Computed values

We ran rev-vdW-DF2 on aluminum adlayer on aluminum-terminated Al₃Ti(110) (supercell area of 1.4 nm²) (remark: lies above a mixture of thinner and denser layers in rev-vdW-DF2) and found that its mean Bader charge per adsorbate (15.0 per nm²) is 0.00 e.
We ran rev-vdW-DF2 on an adlayer of TiCp on N/Ti-terminated TiN(100) (supercell area of 1.07 nm²) and found that its mean Bader charge per adsorbate (4.7 per nm²) is 0.25 e, its work function (5.6 per nm²) is 3.92 eV and its mean Bader charge per adsorbate (5.6 per nm²) is 0.25 e.
When an adlayer of atomic Al on Co(0001) (0.85 nm² cell) is calculated with rev-vdW-DF2, the mean Bader charge per adsorbate (15.3 per nm²) is 0.49 e and the work function (18.8 per nm²) is 4.17 eV.